Calculated properties

Ca5GeSe6 (C2/m), (131) surface, ending in Ca5GeSe6 over Ca5GeSe6 by r2SCAN+rVV10 -> surface energy 0.5 J/m^2
PrSc3(BO3)4 (C2/c), (11-1) surface, ending in O over 2 O by DFT (r2SCAN) -> surface energy 0.9 J/m^2
Fe3B2 (No. 127), (201) facet, B termination above Fe by DFT (r2SCAN) -> surface energy 2.5 J/m^2
Sr3CrN3 (No. 176), (10-11) facet, Sr termination above Sr and N by DFT (r2SCAN) -> surface energy 0.8 J/m^2
HoMgSn (No. 139), (110) facet, half a plane of Mg termination above HoSn by DFT (r2SCAN) -> surface energy 1.0 J/m^2
YSc2In3Se6 (No. 12), (131) facet, 2 Se termination above YSc2In3Se2 by r2SCAN+rVV10 -> surface energy 0.5 J/m^2
Ag2SnTe2Se (No. 36), (100) facet, Te termination above Ag by r2SCAN+rVV10 -> surface energy 0.2 J/m^2
GeS2 (No. 122), (101) facet, half a plane of S termination above S and Ge by DFT (r2SCAN) -> surface energy 0.6 J/m^2
Ba2SnF8 (No. 12), (20-1) facet, F termination above F and Ba by DFT (r2SCAN) -> surface energy 0.3 J/m^2
ThCr2Si2-type BaRh2As2 (I4/mmm), (101) surface, ending in half a plane of Ba over Rh by DFT (r2SCAN) -> surface energy 0.9 J/m^2
Sr6Mg23 (No. 225), (110) facet, 2 Sr termination above half a plane of Mg and 2 Mg by DFT (r2SCAN) -> surface energy 0.8 J/m^2
BiPS4 (Ibca), (011) surface, ending in 2 S over BiS3 by r2SCAN+rVV10 -> surface energy 0.2 J/m^2